DFT results

Compound & Space group & System & expt. & Functional & Remark & Result \\
\hline
BaHgCu2P2 & No. 164 & - & - & r2SCAN & - & mass density 7.385 g/cm^3; average nearest-neighbor distance 2.604 Å; lattice constant a 4.105 Å; lattice parameter c 8.119 Å; average nearest-neighbor distance at the 12-coordinate Hg site 2.917 Å \\
Rh2Co3 & No. 139 & - & - & vdW-DF-cx & - & electronic density of states near the Fermi level (within about 0.2 eV) 1.363 states/eV per atom; spin polarization P close to the Fermi level -19.22 %; maximum atom-resolved spin moment 1.613 μB \\
TaCoSe5 & Cmcm & - & - & PBEsol+DMFT & - & largest persistent d-electron local moment in the paramagnet 0.255 μB; maximum instantaneous local moment of a d shell 1.377 μB; quasi-particle mass in units of the bare band mass 1.176 \\
MoPdNi2Ge2 & No. 99 & - & - & MACE-MPA-0 (machine-learned potential) & - & C44 62.27 GPa; Poisson's ratio (Voigt–Reuss–Hill average) 0.389 \\
AuIn & No. 62 & +1.2% uniaxial strain along [100] & - & r2SCAN & - & maximum first-shell Au–neighbour separation r_max 2.957 Å; mean strain normal to the load axis -0.431 % \\
MgMn2O4 & Cmcm & - & - & r2SCAN & - & electronic density of states near the Fermi level (within about 0.4 eV) 0.218 states/eV per atom; spin polarization P close to the Fermi level 90.37 %; maximum atom-resolved spin moment 3.790 μB \\
Ca2RuIrO6 & C2/m & - & - & vdW-DF-cx & - & net magnetic moment μ 0.04 μB per atom \\
alpha-cristobalite silicon(IV) oxide & - & - & SiO2 (amorphous): electron mass = 0.5 m_e (film, tunnelling effective mass, thermally grown thin oxide, Fowler-Nordheim tunnelling) & PBEsol+D3 & - & average electron effective mass 0.60 m_e \\
HfTiMo2N2 & No. 6 & +6.75% shear strain between [001] and [010] & - & LAK & - & electronic density of states near the Fermi level (within about 0.2 eV) 0.429 states/eV per atom \\
TiNbCu8 & No. 83 & - & - & MACE-MPA-0 (machine-learned potential) & - & heat of formation 0.03 eV atom⁻¹ \\
Au5Zn3 & No. 123 & at 5 GPa & - & r2SCAN & - & cell volume per atom 15.6 Å³ per atom \\
MgCu2ZnO4 & No. 25 & Pmm2 order with 100% unlike pairs & - & r2SCAN & - & cell volume per atom 10.8 Å³ per atom \\
NbCu3 & Pm-3m & - & - & MACE-MPA-0 (machine-learned potential) & - & heat of formation 0.32 eV atom⁻¹ \\
Fe5Pt6Pd & No. 65 & no spin & - & PBEsol & doubtful & total energy with respect to the ferromagnetically initialised solution 571.3 meV per Fe atom \\
IrCo2Ni8 & No. 12 & -3% uniaxial strain along [010] & - & BEEF-vdW & - & electronic density of states near the Fermi level (within about 0.4 eV) 1.290 states/eV per atom; spin polarization P close to the Fermi level -49.56 %; maximum atom-resolved spin moment 1.751 μB \\
Au3TeO3F3 & No. 146 & - & - & PBEsol+D3(BJ) & doubtful: it includes the strain energy of another functional's geometry & heat of formation -0.50 eV atom⁻¹ \\
FeIr9Cu2 & No. 123 & - & - & PET-OMat-S (machine-learned potential) & - & C44 130.2 GPa; Poisson's ratio (Voigt–Reuss–Hill average) 0.323; longitudinal acoustic velocity (polycrystalline average) 4.699 km/s; polycrystalline transverse sound velocity 2.405 km/s; Debye temperature ΘD from the average sound velocity 333.3 K \\
CSe2 & P42/mnm & started as P41212 & - & r2SCAN & - & calculated band gap Eg 2.08 eV \\
Y3Ni2AuAl3 & No. 189 & - & - & r2SCAN & - & mass density 6.417 g/cm^3; average nearest-neighbor distance 2.745 Å; lattice constant a 7.066 Å; lattice parameter c 3.962 Å; average nearest-neighbor distance at the 6-coordinate Au site 2.656 Å \\
ordered In0.625Ga0.375As & No. 25 & Pmm2 order with 38% unlike pairs & - & WC & doubtful: it includes the strain energy of another functional's geometry & heat of formation -0.22 eV atom⁻¹ \\
Ba2PbBr3I3 & No. 189 & - & - & HSE06 & - & cell volume per atom 35.8 Å³ per atom \\
Fe2MnPd & No. 225 & at 15 GPa & - & PBEsol+DMFT & - & largest persistent d-electron local moment in the paramagnet 2.402 μB; maximum instantaneous local moment of a d shell 2.970 μB \\
Pb2CdSnS4 & No. 99 & - & - & LDA & doubtful: it includes the strain energy of another functional's geometry & heat of formation -0.53 eV atom⁻¹ \\
BaMgCu2P2 & No. 164 & -1.5% biaxial strain in the (10-10) plane & - & HSE06 & - & calculated band gap Eg 0.00 eV \\
HfZr5N6 & No. 189 & - & - & SevenNet-0 (machine-learned potential) & - & bulk modulus K 195 GPa \\
NiVO4 & P2/c & - & - & PBEsol & - & electronic density of states near the Fermi level (within about 0.4 eV) 0.441 states/eV per atom; spin polarization P close to the Fermi level 34.26 %; maximum atom-resolved spin moment 0.595 μB \\
CuAlS2 (copper aluminium disulphide) & No. 160 & - & CuAlS2 (chalcopyrite): band gap = 3.5 eV (approximate) & AM05 & - & calculated band gap Eg 0.00 eV \\
InAl3NAs3 & No. 156 & - & - & r2SCAN & - & cell volume per atom 20.9 Å³ per atom \\
Ga2Al2BAs5 & No. 160 & -3.6% uniaxial strain along [0001] & - & HSE06 & - & lattice constant a 3.926 Å; lattice parameter c 46.27 Å; mass density 4.669 g/cm^3; average nearest-neighbor distance 2.321 Å; minimum distance from As to its nearest neighbors 2.033 Å; maximum first-shell As–neighbour separation r_max 2.410 Å \\
Si3TeO8 & C2 & - & - & MACE-MPA-0 (machine-learned potential) & without LO-TO splitting & top zone-centre optical mode 1124 cm^-1 \\
Pt2Cu3Ga2 & No. 160 & -1.5% uniaxial strain along [0001] & - & PBEsol & - & electronic density of states near the Fermi level (within about 0.2 eV) 0.400 states/eV per atom; elastic strain energy 2.044 meV/atom; σ (uniaxial, tension positive) -3.182 GPa \\
Pb4Zn3Te7 & R3m & - & - & WC & - & electronic density of states near the Fermi level (within about 0.4 eV) 0.176 states/eV per atom \\